{"compound": "amorphous Si3N4 surface with 4.3 NH2 nm⁻² and 4.3 NH nm⁻²", "system": "reaction [C5H7O2]* + HfCp2Me2 → Me* + [C5H7O2]Hf(C5H5)2Me (HfCp2Me2 = bis(cyclopentadienyl)dimethylhafnium) at a full inhibitor layer of acetylacetone (enol) (bound by Hacac + NH2* → C5H7O2* + NH3; 3.4 per nm²), less one molecule per cell,, A = 1.16 nm² per cell", "method": "rev-vdW-DF2//r2SCAN+rVV10", "remark": "not checked against measurements; from a constrained structure, not a true saddle; its edge-sharing tetrahedra may be unusually reactive; one patch of a glass that a learned potential made; the slab has a lower form", "energy of the transition state with respect to the separated reactants [eV]": 3.64, "activation barrier relative to the adsorbed state [eV]": 4.34}
{"compound": "gaseous MoCl2(CO)3", "system": "name: tricarbonyldichloromolybdenum", "method": "binary-encounter-Bethe (BEB) theory on Hartree-Fock orbitals with an ωB97M-V threshold", "remark": "not checked against measurements; Hartree-Fock's electronic state may differ from DFT's; a ground state's spin is unsure", "total electron-impact ionization cross section at 10 eV [Å²]": 0.179, "total electron-impact ionization cross section at 12 eV [Å²]": 0.668, "total electron-impact ionization cross section at 15 eV [Å²]": 2.23, "total electron-impact ionization cross section at 20 eV [Å²]": 5.45, "total electron-impact ionization cross section at 30 eV [Å²]": 11.0, "total electron-impact ionization cross section at 50 eV [Å²]": 16.1}
{"compound": "nickel monosilicide", "space_group": "Pnma, orthorhombic", "system": "Fe_i migration, b is the shortest and c the longest lattice vector", "method": "optB86b-vdW on r2SCAN geometries", "Fe magnetic moment in the lowest-energy configuration [μB]": 0.0}
{"compound": "gaseous VCp⁻", "system": "sextet, anion of: (cyclopentadienyl)vanadium", "method": "ωB97X-D3(BJ)", "remark": "a ground state's spin is unsure", "minimum V–C distance between central atom and ligand [Å]": 2.356, "max. central atom-ligand distance d(V-C) [Å]": 2.371}
{"compound": "clean α-Al2O3(0001)", "system": "surface Al atom (bonded to 3 O, and to O of the adsorbate; 0.4 Å above the adsorbate-free surface's top heavy atom) beside intact adsorbed AlMe2(OiPr), coverage = 0.73/nm2", "method": "HSE06 ΔSCF on r2SCAN+rVV10 geometries", "remark": "its lab check passed, but had no case like this; at best metastable, as a reacted form is lower", "Al 2p3/2 core-level shift with respect to the substrate line [eV]": 0.25}
{"compound": "perovskite AgTaO3", "system": "stress-free, space group R-3c, pseudocubic axes a ≤ b ≤ c, single domain at 0 K and fixed strain", "method": "DFT-LDA", "remark": "the same calculation in r2SCAN+rVV10 missed its lab check; the soft mode is very sensitive to the pseudopotentials", "static relative permittivity along the a axis": 218, "static permittivity ε_b": 218, "static permittivity parallel to the c axis": 227}
{"compound": "Hf(NMe2)4 adsorbed on W(110), with half a layer of O in threefold hollows (2×1)", "system": "coverage 0.88 × 10¹⁴ cm⁻², molecular state", "method": "r2SCAN+rVV10", "remark": "partly dissociated, with a bond stretched by over 18%; at best metastable, as a reacted form is lower in r2SCAN+rVV10", "net Bader charge of the adsorbate [e]": 0.28, "ΔWF on adsorption [eV]": -1.57}
{"compound": "electron-attachment-induced cleavage of vapor-phase MoO2I2 into neutral MoOI2 and the atomic oxygen anion", "method": "ωB97M-V//ωB97X-D3(BJ)", "remark": "not checked against measurements; unsure, as CCSD(T) disagrees", "thermochemical threshold E_th(0 K) [eV]": 4.20}